Simulation summary

Within DFT (r2SCAN), trigonal CaGeSeO$_{6}$ [P312] is found to have an electron mass (in the ab plane) of 0.58 m_e and an electron mass (along c) of 0.74 m_e.